Computed values

hybrid DFT (HSE06) run on Li4ZnCuAl2 intermetallic (Cmmm) (remark: without LO-TO splitting) finished: highest zone-center phonon = 433 cm-1